Simulation summary

| Crystal | Case | Method | Remark | Result |
|---|---|---|---|---|
| a-Al₂O₃ with a surface OH coverage of 7.2 per nm² | reaction O-H* + Mo(NtBu)2(NMe2)2 → O-Mo(NtBu)2(NMe2)* + HNMe2 (Mo(NtBu)2(NMe2)2 = bis(tert-butylimido)bis(dimethylamido)molybdenum) at a full inhibitor layer of butylphosphonic acid (bound by BuPO3H2 + OH* → PC4H10O3* + H2O; 5.4 per nm²), less one molecule per cell,, 10 Pa gas pressure, 1.11 nm² cell | transition-state theory on optB88-vdW//r2SCAN+rVV10 | not checked against measurements; crowded by its periodic images; from a constrained structure, not a true saddle; one patch of a glass that a learned potential made; the reference layer relaxed to a lower form; the slab has a lower form; with estimated vibrations | log10[k(250 °C)/s⁻¹] for the adsorbed precursor state reacting -76.3 |
| gas-phase reaction SbCl2(NHMe) → SbCl2 + NHMe | - | PBE0-D3(BJ) | not checked against measurements | enthalpy of bond dissociation at 298 K 248.7 kJ mol⁻¹; entropy change of the reaction at 298 K and 1 bar 171 J/(mol K) |
| amorphous oxide with a metal composition of In:Ga:Zn = 2:1:1 | O atom (bonded to 2 In, 1 Ga and 1 Zn; 3.35 Å from the defect) at interstitial H (charge +1; as a hydroxyl; nearest metals In at 2.6 Å, In at 2.8 Å, Ga at 2.8 Å, In at 2.9 Å and Ga at 3.1 Å) | DFT-r2SCAN | such values missed their lab check; a learned potential made the glass | electric quadrupole coupling constant C_Q of the O-17 nucleus 3.95 MHz; quadrupolar asymmetry parameter η_Q 0.65 |
| aqueous Si–O scission in a Si(OH)F₂-OSiH₃ cluster used to model SiO₂ (H2O as the attacking species, F⁻ as the assisting anion) | associative attack at 1 molar etchant, with 3 more water molecules included explicitly | PBE0-D3(BJ)/SMD//B3LYP-D4 | this method missed its lab check | Δ‡G at 25 °C (greatest increase from the reactants or any preceding local minimum, counting those off the path) 56.0 kJ mol⁻¹; log10 of the per-bond transition state theory rate in s⁻¹ at 25 °C in 1 M etchant 3.0 |